Computed values

With rev-vdW-DF2, we obtain for atomic O on the Si/Ti-terminated Ti5Si3(0001) surface (the most weakly bound atom of an adsorbed layer of 10.4 O atoms/nm² (5 per cell), with the others left on the surface, most stable site) (remark: metastable, as a structure with one of the layer's atoms under the surface lies lower) a ν_min(O) (lowest of 3 modes, fixed host) of 425 cm^-1, a wavenumber ν̃ of the second highest of three localised oxygen vibrations in a static lattice of 475 cm^-1 and an O vibrational frequency (highest of three modes, frozen lattice) of 626 cm^-1.